DFT results

Crystal; Space group; Case; Functional; Spectral weight on magnetic ions normalised to the total at the poorer edge of the DMFT energy gap, assigned 0 if there is no gap or a broad band sets it [%]
CsFe2P4; I4/mmm; double counting: fixed, bands: pbesol, kelvin: 600; PBEsol+DMFT at 600 K with a fixed double counting; 0.00